Calculated properties

[PBEsol] Ti3Te4 in C2/m, no. 12, on the lattice of Ga3Te4: density of states within about 0.2 eV of the Fermi level = 0.991 states/eV per atom, spin polarisation near the Fermi level = 81.23 %, largest spin moment on one atom = 1.237 μB
[v2-sregTM] Ni3Cu5 in P4mm, no. 99: density of states within about 0.2 eV of the Fermi level = 0.874 states/eV per atom
[LDA] Pd4Ni in I4/mmm, no. 139: density of states within about 0.2 eV of the Fermi level = 1.712 states/eV per atom, spin polarisation near the Fermi level = -31.52 %, largest spin moment on one atom = 0.823 μB
[OFR2] ThBi in R-3m, no. 166: density of states within about 0.2 eV of the Fermi level = 1.094 states/eV per atom, mean Fermi velocity = 5.231 10⁵ m/s
[LDA] Mg4Au3Pb in R-3m, no. 166: density of states within about 0.2 eV of the Fermi level = 0.326 states/eV per atom
[PBEsol] CeBiO2Te in P21/m, no. 11: density of states within about 0.2 eV of the Fermi level = 1.529 states/eV per atom, spin polarisation near the Fermi level = 82.35 %, largest spin moment on one atom = 0.723 μB
[WC] Rh7Sn3 in C2/m, +1.5% uniaxial strain along [010]: density of states within about 0.2 eV of the Fermi level = 0.713 states/eV per atom
[PBEsol] Ti2Ag3 in I4/mmm, at 15 GPa: density of states within about 0.2 eV of the Fermi level = 0.954 states/eV per atom, spin polarisation near the Fermi level = -8.56 %, largest spin moment on one atom = 0.418 μB